Simulation summary

| Crystal | Symmetry | System | Functional | Electron affinity [eV] |
|---|---|---|---|---|
| CaO2 (calcium dioxide) | C2/c | (10-1) facet, O termination above Ca, from the bulk band edges | HSE06 hybrid DFT | 0.8 |
| BaV3O8 | P21/m | (10-1) surface, ending in O over V, O, 2 O and VO2, from the bulk band edges | HSE06 hybrid DFT | 5.1 |
| ScSnTaO6 | P42nm | (110) surface, ending in 3 O over Sc2Sn2Ta2O6, from the bulk band edges | r2SCAN meta-GGA | 4.7 |
| Ca2ScTaO6 | P21/m | (10-1) surface, ending in CaO2 over Ca, from the bulk band edges | HSE06 hybrid DFT | 1.1 |
| GaIrS | Pmn21 | (011) facet, half a plane of S termination above Ga and Ir, from the bulk band edges | HSE06 hybrid DFT | 4.8 |
| Mg3Sn2O7 | Cmc21 | (110) facet, O termination above Mg, from the bulk band edges | r2SCAN meta-GGA | 4.0 |
| CeRu4P12 | Im-3 | (100) facet, CeP4 termination above 4 P, from the bulk band edges | r2SCAN meta-GGA | 4.4 |
| SbF5 (antimony(V) fluoride) | C2/c | (110) facet, F termination above F, F, F and F, from the bulk band edges | HSE06 hybrid DFT | 5.8 |
| Ca5Ge3O11 | P-1 | (010) facet, 2 O (out of GeO2) termination above Ca, Ge (out of GeO2) and O, from the bulk band edges | HSE06 hybrid DFT | 1.5 |
| SrCaZn2F8 | I-4 | (001) facet, 2 F termination above SrZn, from the bulk band edges | HSE06 hybrid DFT | 2.4 |
| InWO4 | Cmmm | (111) facet, O termination above O and InW, from the bulk band edges | r²SCAN+U | 3.6 |
| Ag2S2O7 (silver(I) disulfate) | P-1 | (001) facet, half a plane of O termination above half a plane of O and S, from the bulk band edges | r2SCAN meta-GGA | 4.8 |